Within PET-OMat-S (machine-learned potential), Sc<sub>3</sub>MnS<sub>4</sub> (#221) is found to have a volume per atom of 17.6 Å3/atom.

Within r2SCAN0, ZnVF<sub>5</sub> (#15) (remark: doubtful) is found to have a computed largest energy gap near the Fermi level of 4.958 eV.

A neutral B vacancy (9-fold site) in TaRuB (Pmma) (36-atom cell, from the pure elements) was studied in r2SCAN+SOC (remark: doubtful: it includes the strain energy of another functional's geometry), where its formation enthalpy equals 1.62 eV.

Within DFT-r2SCAN, Au<sub>Ni</sub> in CuNiP (#216) (1 in 8) is found to have an a of 5.379 angstrom, a ⟨d⟩ from the doped site to its 4 NNs of 2.454 angstrom and a relative variation of the volume per atom of 3.484 %.